At the DFT (r2SCAN) level, Sc<sub>2</sub>ZrS<sub>3</sub> in P6<sub>3</sub>/mmc shows an interband ε<sub>2</sub> at 0.5 eV of 84, an interband ε<sub>2</sub> at 0.75 eV of 51, an interband ε<sub>2</sub> at 1 eV of 50, an interband ε<sub>2</sub> at 1.25 eV of 32, an interband ε<sub>2</sub> at 1.5 eV of 20 and an interband ε<sub>2</sub> at 2 eV of 9.2.

At the DFT (r2SCAN) level, Ba<sub>2</sub>MgAu<sub>4</sub>Si<sub>3</sub> in P-4m2 shows an interband ε<sub>2</sub> at 3 eV of 11 and an interband ε<sub>2</sub> at 5 eV of 5.9.

According to DFT (r2SCAN), Y<sub>4</sub>Pd<sub>3</sub>Pt in Pmm2 has an interband ε<sub>2</sub> at 0.5 eV of 25, an interband ε<sub>2</sub> at 0.75 eV of 32, an interband ε<sub>2</sub> at 1 eV of 24, an interband ε<sub>2</sub> at 1.25 eV of 21, an interband ε<sub>2</sub> at 1.5 eV of 18 and an interband ε<sub>2</sub> at 2 eV of 14.

At the DFT (r2SCAN) level, Sr2LaZn6 in P6/mmm shows an interband ε<sub>2</sub> at 3 eV of 3.5 and an interband ε<sub>2</sub> at 5 eV of 5.5.

According to r²SCAN+rVV10, LaPt<sub>4</sub>Bi<sub>12</sub> in Im-3 has an interband ε<sub>2</sub> at 3 eV of 13 and an interband ε<sub>2</sub> at 5 eV of 6.1.

According to DFT (r2SCAN), Ag<sub>5</sub>Al in P2/m has an interband ε<sub>2</sub> at 3 eV of 5.0 and an interband ε<sub>2</sub> at 5 eV of 3.6.

According to DFT (r2SCAN), Ca<sub>2</sub>Ag<sub>3</sub>ZnGa<sub>4</sub> in P-4m2 has an interband ε<sub>2</sub> at 3 eV of 6.0 and an interband ε<sub>2</sub> at 5 eV of 4.3.

At the DFT (r2SCAN) level, SmNi4Si in Cmmm, No. 65 shows an interband ε<sub>2</sub> at 3 eV of 9.7 and an interband ε<sub>2</sub> at 5 eV of 6.2.

According to DFT (r2SCAN), ZrNi<sub>2</sub>Ge<sub>2</sub> in P4/nmm has an interband ε<sub>2</sub> at 0.5 eV of 48, an interband ε<sub>2</sub> at 0.75 eV of 39, an interband ε<sub>2</sub> at 1 eV of 25, an interband ε<sub>2</sub> at 1.25 eV of 21, an interband ε<sub>2</sub> at 1.5 eV of 22 and an interband ε<sub>2</sub> at 2 eV of 21.

At the DFT (r2SCAN) level, PdAuZn<sub>6</sub> in C2/m shows an interband ε<sub>2</sub> at 3 eV of 12 and an interband ε<sub>2</sub> at 5 eV of 4.8.

At the DFT (r2SCAN) level, Er<sub>3</sub>Ni<sub>6</sub>Ga<sub>2</sub> in Im-3m shows an interband ε<sub>2</sub> at 0.5 eV of 91, an interband ε<sub>2</sub> at 0.75 eV of 67, an interband ε<sub>2</sub> at 1 eV of 35, an interband ε<sub>2</sub> at 1.25 eV of 26, an interband ε<sub>2</sub> at 1.5 eV of 27 and an interband ε<sub>2</sub> at 2 eV of 26.

According to DFT (r2SCAN), CaPd5Sn in P4/mmm has an interband ε<sub>2</sub> at 0.5 eV of 18, an interband ε<sub>2</sub> at 0.75 eV of 23, an interband ε<sub>2</sub> at 1 eV of 26, an interband ε<sub>2</sub> at 1.25 eV of 20, an interband ε<sub>2</sub> at 1.5 eV of 22 and an interband ε<sub>2</sub> at 2 eV of 20.

According to DFT (r2SCAN), CaCoIr in Imma has an interband ε<sub>2</sub> at 0.5 eV of 39, an interband ε<sub>2</sub> at 0.75 eV of 29, an interband ε<sub>2</sub> at 1 eV of 26, an interband ε<sub>2</sub> at 1.25 eV of 31, an interband ε<sub>2</sub> at 1.5 eV of 25 and an interband ε<sub>2</sub> at 2 eV of 23.

According to DFT (r2SCAN), Y5Cu4Zn in P4/mmm has an interband ε<sub>2</sub> at 3 eV of 7.6 and an interband ε<sub>2</sub> at 5 eV of 7.9.

According to DFT (r2SCAN), WCrCoIr in Pmmm has an interband ε<sub>2</sub> at 3 eV of 29 and an interband ε<sub>2</sub> at 5 eV of 11.

According to DFT (r2SCAN), La2PtAu3 in Pmm2 has an interband ε<sub>2</sub> at 3 eV of 11 and an interband ε<sub>2</sub> at 5 eV of 7.4.